DFT results

When the Fm-3m Pt(111)/Pm-3m ScAl₃(111) interface is calculated with r2SCAN+rVV10, the work of separation per unit area is 4.67 J m-2, the minimum distance across the interface d_min is 2.36 Å and the contact potential difference Φ(Pt) − Φ(ScAl₃) is 1.49 eV.
When the Immm Sr₂PdO₃(001)/Pm-3m BaSnO₃(110) interface is calculated with r2SCAN+rVV10, the work of separation per unit area is 0.838 J m-2, the minimum distance across the interface d_min is 2.40 Å and the dipole potential step across the interface is -1.72 eV.
We ran r2SCAN+rVV10 on the P6/mmm LaGa₂(10-12)/P4/mmm Sr₂Nb₅O₉(001) interface and found that its work of separation per unit area is 2.03 J m-2, its minimum distance across the interface d_min is 2.52 Å and its contact potential difference Φ(LaGa₂) − Φ(Sr₂Nb₅O₉) is -0.247 eV.
We ran r2SCAN+rVV10 on the Fm-3m Ca(111)/Fm-3m Au(111) interface, lattice match 2 and found that its work of separation per unit area is 2.64 J m-2, its minimum distance across the interface d_min is 2.73 Å and its contact potential difference Φ(Ca) − Φ(Au) is -2.14 eV.